Calculated properties

With DFT (PBEsol), we obtain for the band of the O-H stretch of weakly hydrogen-bonded OH bonded to three La (the lower in wavenumber of 2 such; one mode per cell) on hydroxylated (0001) surface of hexagonal La2O3 with 10.0 OH groups per square nanometer (A_cell = 1.2 nm²) (remark: not checked against measurements; one of several forms of this termination; rough, from few k-points) an infrared intensity per cell, sum of the two in-plane polarizations of 61 km/mol.
With r2SCAN+rVV10 with HSE06 band edges, we obtain for a Pt-on-Mo substitution in 2H-molybdenum diselenide (remark: such peaks were too low in GaN) a luminescence peak if a centre of charge 0 captures an electron radiatively of 0.55 eV.
With ωB97M-V/SMD//B3LYP-D4 with no outer waters, we obtain for aqueous [Co(C7H5O2)(H2O)5]⁺ (octahedral, quartet, ligand bound by 1 carboxyl O; ligand, in any protonation state: benzoate) a Co–O(carboxyl) Wiberg bond index of 0.21, a lowest Co–H2O bond order (Wiberg) of 0.15 and a Co–H₂O Wiberg bond order (highest value) of 0.16.
Calculations on the complex formed by a P-on-Si substitution and a vacant Si site in 3C-silicon carbide (F-43m) (3C polytype, charge -1, spin 1, about Cs symmetry, nucleus: Si with 4 C at 1.82 to 1.91 Å, 3.67 Å from the atom with the most spin) with DD-PBE0 on HSE06 geometries yield a ∫(ρ↑ − ρ↓) dV over the atom's Voronoi cell of 0.004 electrons.
With HSE06 hybrid DFT, we obtain for Sn adatom on a freestanding InSe monolayer (remark: such values missed their lab check) an acceptor level (0/1-) above Ev of 2.46 eV, an acceptor level (0/1-) below Ec of -0.19 eV and a defect level ε(0/-1) with respect to the vacuum level of -3.98 eV.
Calculations on a Cr-on-Al substitution in w-aluminum nitride (spin state with total moment 1 μB for defect charge +2 and 2 μB for defect charge +1) with DD-r2SCAN (remark: such values missed their lab check) yield a free-to-bound emission linewidth at 0 K (electron capture in charge state +2) of 0.64 eV.
With binary-encounter-Bethe (BEB) theory on G0W0 levels//ωB97X-D3(BJ), we obtain for gaseous Re(OH)3 (name: trihydroxorhenium) (remark: not checked against measurements) a peak electron-impact TICS of 12.5 Å² and an electron energy at the ionization cross section maximum of 80 eV.
Calculations on the band of the Si-O stretch of OH bonded to Hf and Si (one mode per cell) at the reacting site before the step O-HfCl3* + NH3 → O-HfCl2(NH2)* + HCl (earlier: HfCl4 binds at O-H and loses Cl as HCl) on α-cristobalite SiO2(101) with 4.9 single silanols per nm² (1.6 nm² cell) with rev-vdW-DF2 (remark: such values missed their lab check in r2SCAN+rVV10; less sure, as it couples to atoms that were held) yield a harmonic vibrational frequency of 800 cm^-1.
Calculations on fluorine at the Σ19 (116)[1-10] symmetric tilt boundary of body-centered cubic W (one solute per 0.62 nm² of boundary area) with DFT (PBEsol) (remark: only its sign in r2SCAN was checked against measurements) yield a Rice-Wang embrittlement energy per solute atom, signed negative for embrittlers and positive for cohesion enhancers, solute at its lowest-energy site on either fracture surface of -3.29 eV.
Calculations on a Hf atom (bonded to 5 O at 1.92 to 2.18 Å; 2.2 Å from the defect's centre; 1.2 Å into the monoclinic HfO2 from the interface) at an O vacancy (charge +2; 0.7 Å into the monoclinic HfO2 from the interface) in a stack of interface model of monoclinic HfO2(001) on a-SiO2 with PBEsol ΔSCF on HSE06 geometries (remark: atoms' shifts narrowly missed their lab check; one small model of the interface; the frozen core made Hf's shifts 21% too large in test molecules) yield a Hf 4f XPS peak shift on the binding-energy scale, measured from the mean position inside the defect-free monoclinic-phase HfO2 of 1.11 eV, a Hf 4f ΔBE, initial-state part (ref. mean line inside defect-free m-HfO2) of 0.97 eV and a total minus initial-state Hf 4f binding-energy shift, both referenced to the average inside monoclinic HfO2 without the defect of 0.14 eV.
Calculations on the complex formed by a Ti-on-In substitution and a vacant In site in cubic indium(III) oxide (-2 charge state, at the In site coordinated by 6 O (2.18 Å) and the one coordinated by 6 O (2.13–2.23 Å)) with r2SCAN meta-GGA (remark: such values missed their lab check, which had only other elements) yield an initial-state In 3d core-level binding energy shift relative to the pristine crystal for an atom 2.8 Å from the defect center of -0.75 eV, an initial-state In 3d core-level binding energy shift relative to the pristine crystal for an atom 2.9 Å from the defect center of -0.68 eV, an In 3d core-electron binding energy shift ΔCEBE referenced to defect-free bulk (initial-state model, mean of 2 atoms at a distance of 4.4 Å from the defect centre) of -0.99 eV and an initial-state In 3d core-level binding energy shift relative to the pristine crystal for an atom 5.0 Å from the defect center of -1.01 eV.
Calculations on an extra Au atom in fluorosilicate glass (SiOF) with 7% F (charge +2, Fermi level at mid-gap, mean over cells' lowest sites) with r2SCAN+rVV10 on r2SCAN geometries (remark: not checked against measurements; the glass is a bond-switching model) yield an incorporation energy with respect to bulk Au of 7.17 eV and a dissolution energy with respect to a free Au atom of 3.35 eV.
Calculations on an O atom (bonded to 4 In at 2.11 to 2.53 Å) in a-InGaZnO (In:Ga:Zn = 10:1:1) (quenched structure 7, no defects) with HSE06 on r2SCAN geometries (remark: such values missed their lab check; a learned potential made the glass) yield a C_Q (e²qQ/h) of ¹⁷O of -1.10 MHz.
Calculations on a 4-atom Al cluster on the β-Si3N4(10-10) surface with NH2 and NH groups at 4.5 and 4.5 per nm², respectively (putative global minimum, unreacted with the surface) with rev-vdW-DF2 (remark: the same calculation in r2SCAN+rVV10 missed its lab check; may include a change of the surface itself) yield an energy per atom to break the cluster up completely into isolated adatoms on the surface of 1.03 eV, a formation energy per metal atom (reference: bulk metal) of 1.11 eV, an average binding energy per atom of the supported cluster, free-atom reference (positive = bound) of 2.24 eV and a fragmentation energy into adsorbed clusters of 2 and 2 atoms of 2.42 eV.
With HSE06 hybrid DFT, we obtain for an I-on-Se substitution in monoclinic arsenic selenide (P2_1/c) (Wyckoff 4e, CN = 2 (As), ⟨d⟩ = 2.43 Å, μ = μ(pure element) for each species) (remark: not checked against measurements) a defect formation energy at mid-gap of 0.93 eV, a q minimizing the formation energy E_f(q) at EF = Eg/2 above the VBM of 1 e, an energy of formation for net charge +1 with the electron chemical potential at the VBM of -0.09 eV, an energy of formation for net charge 0 with the electron chemical potential at the VBM of 1.07 eV and an energy of formation for net charge -1 with the electron chemical potential at the VBM of 2.79 eV.
Calculations on the reactant complex (RC) for AlF3 + (CH3)3CNH2 → Al((CH3)3CNH)F2 + HF (protolysis, gas phase) (spin multiplicity 1) with ωB97M-V//ωB97X-D3(BJ) (remark: not checked against measurements) yield an enthalpy at 298 K with respect to the infinitely separated reactants of -185.8 kJ/mol.
With DFT (PBEsol), we obtain for the band of the symmetric Mo-C stretch of CH2 bonded to C and three Mo (mixed with the skeletal bend at CH2 bonded to C and three Mo; skeletal bend at Mo bonded to C and 10 Mo; one mode per cell) at the reacting site before the step Et* → CH2=CH2* + H* (earlier: Et is adsorbed alone) on bare Mo(110) surface (A_cell = 1.1 nm²) (remark: not checked against measurements) an IIR per cell (E ⊥ surface) of 0.0 km/mol.
Calculations on the reaction NH3(g) + C2H5* → NH2* + C2H6(g) (exchange with a surface group; the molecule's H atom bonds to the surface group's C atom, and the rest of the molecule stays on the surface) at a surface In atom on otherwise H-covered InN(0001) (H on three top atoms in four, a neighbouring In bears H, 1.30 nm² cell) with HSE06-D3(BJ)//r2SCAN+rVV10 (remark: not checked against measurements; includes a rearrangement after desorption) yield a desorption energy of the volatile product of -0.06 eV.
Calculations on C on B's site next to Mg on B's site in BN (F-43m) (charge -1, spin 1/2, about C1 symmetry, nucleus: B with 4 N at 1.56 to 1.57 Å, 2.35 Å from the atom with the most spin) with HSE06 hybrid DFT (remark: this charge is never the stable one; in a test radical the isotropic part was over 25% off the all-electron value) yield an isotropic ¹¹B hyperfine coupling constant of 17.5 MHz and an A_dip(¹¹B) (A∥ = A_iso + 2A_dip) of 1.18 MHz.
Calculations on unsaturated Si bond on an Si atom bonded to one Ge, one O and one Si near the interface of HfO2/SiO2 on Si0.5Ge0.5(001) with the in-plane lattice constant of Si (0.4 Å into the Si0.5Ge0.5 from interface 4, the lower (001) face of Si0.5Ge0.5 against SiO2, total charge 0, reaction: Si-H + HF → Si-F + H2) with HSE06 hybrid DFT (remark: one path at one site in one model; an end point may not be fully relaxed; not checked against measurements) yield a reactant-state energy measured from the neutral passivated site and a gas-phase HF molecule at infinite separation of -0.40 eV, an E(TS) w.r.t. isolated passivated site (q = 0) + gas-phase HF of 1.29 eV, a final-state energy relative to the isolated neutral passivated site and gas-phase HF of -1.30 eV and a reaction energy at infinite separation of reactants and products of -1.18 eV.
Calculations on an ordered monolayer of the thiol C18H38S (R-SH → RS* + ½ H2, R = octadecyl) on adsorbate-free W2N(001) (tetragonal, β-Mo2N prototype) (grafting density 5.46 molecules/nm², 1 per simulation cell) with rev-vdW-DF2 (remark: this kind of calculation missed its lab check) yield a monolayer height, measured from the uncoated surface's highest atom to the molecules' highest atom with H omitted of 23.0 Å.
Calculations on the reaction Ni(acac)2(g) → Ni(s) + 5/2 C2H4(g) + 4 CO(g) + CH4(g) (acac: acetylacetonate) with RPBE//rev-vdW-DF2 (remark: this method missed its lab check, putting depositions too far uphill) yield a ΔE_elec of reaction of 4.08 eV, a Gibbs free energy change at 200 °C for gaseous reactants and products each at 1 bar of -1.37 eV, a Gibbs free energy change at 300 °C for gaseous reactants and products each at 1 bar of -2.39 eV and a Gibbs free energy change at 400 °C for gaseous reactants and products each at 1 bar of -3.40 eV.
Calculations on V_Ga near the interface of HfO2 with the (110) face of GaAs (interface 2 (lower GaAs (110) vs HfO2), 7.1 Å into GaAs, site with 4 As bonds) with r2SCAN meta-GGA (remark: one site in one model; the defect moves or rebonds away from this site; the same calculation in HSE06 missed its lab check) yield a defect transition level (+1/-2) above EV of GaAs of 0.13 eV.
With PBEsol on HSE06 geometries, we obtain for the complex formed by a Si-on-Ga substitution and the H interstitial in zinc-blende gallium(III) phosphide (charge +1, spin 1/2, about C3v symmetry, nucleus: P with 1 H at 1.62 Å and 3 Ga at 2.34 Å, with the most spin) (remark: this charge is never the stable one; the isotropic part lacks core polarization; in a test radical the isotropic part was over 25% off the all-electron value) a ³¹P Fermi contact hyperfine constant of 260 MHz and a ³¹P dipolar HFC A_dip (A∥ = A_iso + 2A_dip) of 137 MHz.